{"formula": "Zr2PCl2", "sg": "R-3m", "xc": "r²SCAN", "average plasma frequency parallel to the layers calculated with r2SCAN [eV]": 2.14}